Compound; Symmetry; Case; Functional; Remark; Result
In replacing P near the interface between pseudomorphic In₀.₅Ga₀.₅As and the InP(001) substrate; -; 5.2 Å into the InP from interface 1, at a site bonded to 4 In, Fermi level at the VBM of In0.5Ga0.5As, against tetragonal In and black P; DFT-HSE06; "one site in one model; not converged with the cell's size; a hybrid's energy for a metal is a doubtful reference; not checked against measurements"; formation energy (charge +2) 3.08 eV
solid Fe(C5F5)(C5H5) (C5F5 has SMILES Fc1c(F)c(F)[c-](F)c1F); -; molecular crystal, space group P21/m, 2 formula units per primitive cell; PBE0-D4//rev-vdW-DF2; "the same calculation in rev-vdW-DF2 missed its lab check on differences between like compounds; melting and decomposition are ignored; this method overstates metal-organics' vapor pressures, on average over tenfold"; "log10 of the vapor pressure in Pa (0 °C) 2.4; log10 of the vapor pressure in Pa (25 °C) 3.4; log10 of the vapor pressure in Pa (50 °C) 4.3; log10 of the vapor pressure in Pa (100 °C) 5.6; sublimation temperature at a vapor pressure of 1 Torr 267 K"
one boron atom incorporated on the nickel sublattice of NiAl at 1.4 Å below the aluminum-terminated (100) face; -; structural relaxation displaces boron from the site; rev-vdW-DF2; -; "height of B above the clean surface's top atoms 0.81 Å; displacement of B from the lattice site 2.17 Å; distance from B to the nearest Al 2.11 Å; Bader charge of B -2.62 e; largest displacement of a host atom 0.20 Å"
diamond(100)-(2×1) with one H per dimer atom, HCl coverage 4.0 nm⁻²; -; removal of one surface atom as CH2(g), 1.01 nm² slab cell; HSE06//r2SCAN+rVV10; "not checked against measurements; a rebuilt layer, which a real surface needn't reach; an upper bound"; removal energy (at the easiest site found, with any ligands taken from the surface) 6.23 eV
(111) facet of In₂O₃ in the bixbyite structure, hydroxylated to 3.4 bridging OH per nm²; -; "N atom (in C12H33HfN4; bonded to 2 C and Hf; N-C 1.45 to 1.46 Å, N-Hf 2.07 Å; one of 2 alike) of reacted Hf(NEtMe)4 (turned into C12H33HfN4 (with H from the slab, on O)), coverage = 0.56/nm2"; PBEsol ΔSCF on r2SCAN+rVV10 geometries; "its lab check passed, but had no case like this; other products may be lower"; core-level N 1s binding energy (from the vacuum level of the adsorbate-free surface, calibrated to one measured line) 402.37 eV
reaction MoCp2Cl2* → Mo(cyclo[CCHCHCHCH])CpCl2* + H* on Mo(110) precovered with 9.1 CO per nm²; -; slab cell with a surface area of 1.75 nm²; RPBE//rev-vdW-DF2; "an adsorbed state may be short-lived; the reactant is unbound in this method, so this means little"; activation barrier from the adsorbed reactant 1.71 eV
hydrogen at the Σ5 [001](310) symmetrical tilt grain boundary in fcc aluminum; -; solute coverage of 0.99 nm⁻²; DFT-r2SCAN; this method missed its lab check; segregation energy from its most stable site in bulk Al (negative if bound) (most stable site) -0.37 eV
O vacancy capturing one H in amorphous In-Al-O (In:Al = 2:1); -; avg. over sites; HSE06 (relaxed in HSE06); "a learned potential made the glass; not checked against measurements; the RPA puts such levels lower in energy; some of its traps are shallow in r2SCAN, and may ionise in a larger cell; at some sites another trap is over 1 eV lower"; "transition level below conduction band (+1/-1) -0.62 eV; transition level below conduction band (+1/-1, after any downhill hop at each charge) -0.73 eV"
CH₂CCHC on Rh(100); -; -; rev-vdW-DF2; this method missed its lab check; formation energy (against CH4(g) and H2(g)) 3.67 eV
H elimination from adsorbed cyclo[CCHCHCHCH] to cyclo[CCCHCHCH]* and H* on the C54-TiSi₂(131) surface terminated by both Si and Ti (axes a < b < c); -; -; rev-vdW-DF2; this method missed its lab check; activation barrier from the adsorbed reactant 0.95 eV
homogeneous gas reaction in which Rh(CH₂CHCH₂)(CO)₂ and In(CH₃)₃ swap ligands to yield Rh(CH₃)(CO)₂ and In(CH₂CHCH₂)(CH₃)₂; -; -; ωB97X-D3(BJ); -; "Rh-C distance (new bond in the first product) 2.04 Å; Rh-C Mayer bond order (new bond in the first product) 0.86; Hirshfeld charge on the Rh in the first product 0.23 e; In-C distance (new bond in the second product) 2.18 Å; In-C Mayer bond order (new bond in the second product) 1.17; Hirshfeld charge on the In in the second product 0.56 e"
amorphous In-Zn mixed oxide with a molar In-to-Zn ratio of 1:3; -; "Zn atom (bonded to 5 O; 2.69 Å from the defect) at interstitial H (charge -1; as H on metal; nearest metals Zn at 1.6 Å, In at 1.9 Å, Zn at 2.7 Å, Zn at 3.0 Å and Zn at 3.1 Å)"; DFT-r2SCAN; "such values missed their lab check; a learned potential made the glass; usually not the lowest form at this charge"; "quadrupole coupling C_Q of ⁶⁷Zn -16.8 MHz; field-gradient asymmetry η 0.36"
amorphous Ga-Zn mixed oxide with a molar Ga-to-Zn ratio of 1:5; -; "Zn atom (bonded to 4 O; 3.59 Å from the defect) at interstitial H (charge -1; as H on metal; nearest metals Zn at 1.6 Å, Ga at 1.7 Å, Ga at 3.1 Å, Zn at 3.2 Å and Zn at 3.4 Å)"; DFT-r2SCAN; "such values missed their lab check; a learned potential made the glass; usually not the lowest form at this charge"; "quadrupole coupling C_Q of ⁶⁷Zn 24.9 MHz; field-gradient asymmetry η 0.87"
4H-SiC/SiO₂ heterostructure formed on the polar faces (model no. 4); -; "C atom (bonded to 1 C at 1.61 Å and 3 Si at 1.89 to 1.94 Å; 1.3 Å from the defect's centre; 1.2 Å into the 4H-SiC from the interface at the Si face (0001) of 4H-SiC) at a regular C-C bond with added 2 H (charge 0; 0.6 Å into the 4H-SiC from the interface at the Si face (0001) of 4H-SiC) in a stack"; HSE06 ΔSCF; "atoms' shifts narrowly missed their lab check; one small model of the interface; the named bond stays whole, and another breaks"; core-level C 1s binding-energy shift (relative to the mean line inside the 4H-SiC without the defect) 0.73 eV
amorphous In-Zn oxide (In:Zn = 2:1); -; "O atom (bonded to 3 In and 1 Zn; 3.23 Å from the defect) at an O vacancy (charge +2; the missing O was bonded to 2 In and 1 Zn; nearest metals In at 2.4 Å, Zn at 2.6 Å, In at 2.8 Å, In at 3.0 Å and In at 3.1 Å)"; DFT-r2SCAN; "not checked against measurements; a learned potential made the glass; without the cell's charged background, about 0.2 eV higher per unit of positive charge; with the core hole its sign may differ"; "initial-state O 1s binding-energy shift (relative to its element's mean in the defect-free film) 0.09 eV; initial-state O 1s binding-energy shift (relative to the same atom without the defect) 0.12 eV"
Re; P6₃/mmc, No. 194; suspended (10-10)-oriented film, 3.11 nm in thickness,, thickness 26 atomic layers, two Re-terminated surfaces, each cut 0.80 Å above the underlying layer, T = 300 K, I ∥ [1-210]; DFT-r2SCAN; not checked against measurements; "ballistic conductance per width (Fermi level shifted by -0.2 eV) 42.5 G₀/nm; ballistic conductance per width (Fermi level shifted by -0.1 eV) 39.0 G₀/nm; ballistic conductance per width (Fermi level shifted by +0.1 eV) 40.1 G₀/nm; ballistic conductance per width (Fermi level shifted by +0.2 eV) 40.5 G₀/nm"
bare AlN (10-10) substrate; -; "surface N atom (bonded to 3 Al, and to Si of the adsorbate; 0.1 Å above the adsorbate-free surface's top heavy atom) beside the adsorbed product of the step SiH3(NiPr2) → SiH3* + NiPr2*, coverage = 1.08/nm2"; r2SCAN ΔSCF on r2SCAN+rVV10 geometries; "its lab check passed, but had no case like this; the product may have lower forms"; "core-level N 1s binding energy (from the vacuum level of the adsorbate-free surface, calibrated to one measured line) 402.14 eV; core-level N 1s binding-energy shift (relative to the substrate's own line) 1.04 eV; initial-state part of the N 1s shift (relative to the substrate's own line) 0.82 eV; final-state (screening) part of the N 1s shift (relative to the substrate's own line) 0.22 eV"
Ni2Si; Pnma; Co2Si-type structure, axes b < a < c, in tension along [100], other stresses relaxed; DFT-r2SCAN; -; lowest phonon frequency (over a small supercell's wavevectors without the translations, negative if imaginary, at 6.2% tensile strain) 2.46 THz
Ag; Fm-3m; Sb migration by the vacancy mechanism, on Ag's site, paired with a vacancy of Ag; RPBE on r2SCAN geometries; not checked against measurements; "migration barrier (in all three dimensions) 0.55 eV; top of the highest hop in which the guest moves (above the lowest guest-vacancy pair) 0.48 eV; solute-vacancy binding energy (positive if they attract) 0.16 eV"
In-Ga-Zn oxide (amorphous, 2:1:2 metal atomic ratio); -; "O atom (bonded to 1 Ga and 3 Zn; 2.81 Å from the defect) at an O vacancy holding one H (charge +1; as H on metal; the missing O was bonded to 1 In, 1 Ga and 1 Zn; nearest metals Ga at 1.9 Å, Zn at 2.2 Å, Zn at 2.7 Å, In at 3.0 Å and Ga at 3.7 Å)"; DFT-r2SCAN; "not checked against measurements; a learned potential made the glass; without the cell's charged background, about 0.2 eV higher per unit of positive charge; with the core hole its sign may differ"; "initial-state O 1s binding-energy shift (relative to its element's mean in the defect-free film) 0.52 eV; initial-state O 1s binding-energy shift (relative to the same atom without the defect) 0.04 eV"
gas-phase ligand exchange AlH(CH3CH(CH3)O)(CH3) + SiH4 → AlH2(CH3CH(CH3)O) + SiH3CH3; -; -; transition-state theory with Eckart tunneling on CCSD(T)//ωB97X-D3(BJ); not checked against measurements; "log10 of the rate constant in cm³ molecule⁻¹ s⁻¹ (100 °C, high-pressure limit) -30.6; log10 of the rate constant in cm³ molecule⁻¹ s⁻¹ (200 °C, high-pressure limit) -27.1; log10 of the rate constant in cm³ molecule⁻¹ s⁻¹ (300 °C, high-pressure limit) -24.8; log10 of the rate constant in cm³ molecule⁻¹ s⁻¹ (400 °C, high-pressure limit) -23.2"
a free-standing (-201) film of 6 cation layers cut from θ (C2/m) Al2O3; -; indexed on a 11.8 × 2.9 × 5.6 Å cell, 2×1 cell, with 4 H2O taken up on each face per 41 Å² cell; r2SCAN on r2SCAN+rVV10 geometries; not checked against measurements; "energy relative to the bulk α (corundum, R-3c) phase and free H2O at 0 K -123.4 meV per cation; energy of the crystal that it was cut from relative to the bulk α (corundum, R-3c) phase 54.6 meV per cation"
low-density amorphous InGaZnO₄ (mass density 5.53 g/cm³) containing an O_i defect; -; at a site where it rests at charge 0 as a peroxide ion, with O bonded to Zn at 2.06 Å, Ga at 2.28 Å, In at 2.38 Å, and O bonded to Zn at 2.01 Å, In at 2.19 Å; HISS; "a learned potential made the glass; not checked against measurements, and a related check on crystals missed; one site in one model"; "transition level below conduction band (0/-2) 1.29 eV; transition level above valence band (0/-2) 2.28 eV"
hexagonal La2O3; P-3m1; Hf on La's site next to interstitial O, charge +2, spin 1/2, about C1 symmetry, nucleus: La with 8 O at 2.34 to 3.14 Å, 4.88 Å from the atom with the most spin; r2SCAN on HSE06 geometries; -; net spin on the atom (in its Voronoi cell) 0.003 electrons
reaction AlH2(Cp)* → AlH(Cp)* + H* on Al-terminated D023-ZrAl3(110); -; -; RPBE//rev-vdW-DF2; -; "activation barrier from the adsorbed reactant 0.34 eV; energy of the transition state relative to the gas-phase reactant -1.21 eV"
reactant complex of the gas-phase ligand exchange CuI + Al(N(CH3)2)3 → Cu(N(CH3)2) + Al(N(CH3)2)2I; -; singlet state; ωB97M-V//ωB97X-D3(BJ); not checked against measurements; enthalpy at 298 K relative to the separated reactants -149.5 kJ/mol
hydroxylated β-Ga2O3(010), with 5.8 terminal OH and 5.8 bridging OH per nm²; -; C atom (bonded to H and 2 O) of intact adsorbed HCOOH, coverage 0.73 per nm²; HSE06 ΔSCF on r2SCAN+rVV10 geometries; "not checked against measurements; partly dissociated, with a bond stretched by over 18%; at best metastable, as a reacted form is lower; less sure, as electrons probably drifted into a level that the hole pulls down"; core-level C 1s binding-energy shift (relative to C bonded to H and 2 O in gaseous HCOOH) -1.23 eV
h-BN; P6₃/mmc, No. 194; complex formed by B-site Mg and B on the N site, at the measured lattice, charge +2, spin 1/2, about Cs symmetry, nucleus: B with 3 N at 1.43 to 1.48 Å, 2.52 Å from the atom with the most spin, mean of 2 alike; PBEsol on HSE06 geometries; -; "isotropic ¹¹B hyperfine coupling a 13.8 MHz; axial ¹¹B hyperfine coupling b (A∥ = a + 2b) 1.39 MHz; quadrupole coupling eQVzz/h of ¹¹B 3.43 MHz; net spin on the atom (in its Voronoi cell) 0.010 electrons"
wurtzite GaN; P63mc; F on N's site next to Sc on Ga's site, net spin 1 μB at charge +1 and 0 μB at charge 0; DD-r2SCAN; "one charge is never the lowest (negative U); it has rearranged away from the named sites; such values missed their lab check"; "vertical photoionization energy (electron release from charge 0) 2.23 eV; vertical emission energy if radiative (hole capture at charge 0) 1.46 eV; vertical photoionization energy (hole release from charge +1) 3.68 eV"
wurtzite ZnO containing 25 at.% calcium relative to total cations; -; (0001)-oriented film at -3% epitaxial strain, biaxial, one Zn₃₆Ca₁₂O₄₈ special quasirandom structure, uniform switching through the hexagonal layered (h-BN-type) phase; r2SCAN+rVV10; -; "mean travel of the anions relative to the cations 1.370 Å; effective charge of an anion over its travel -1.95 e"
monoclinic (P21/c) ZrO2 with Zn on 3.12% of the cation sites and compensating vacancies on 1.56% of the O sites; -; clamped to the polar phase's (001) plane at 0% biaxial strain, in its own lowest orientation, one quasi-random Zr31ZnO63 cell; r2SCAN+rVV10; not checked against measurements; energy relative to the polar Pca21 film -29.8 meV per formula unit
(111) surface of iridium with 25% of its fcc hollows occupied by oxygen in a 2×2 superstructure; -; "surface Ir atom (bonded to 9 Ir, and to Cl of the adsorbate; 1.2 Å below the adsorbate-free surface's top heavy atom; one of 2 alike) beside intact adsorbed WOCl4, coverage = 0.98/nm2"; r2SCAN on r2SCAN+rVV10 geometries; "partly dissociated, with a bond stretched by over 18%; at best metastable, as a reacted form is lower; a bond of the surface opens"; "Bader charge of Ir (ground state) 0.12 e; Bader charge of Ir (with the core hole, counting its charge) -0.05 e; range of the initial-state Ir 4f7/2 shifts over the like atoms (highest less lowest) 0.18 eV"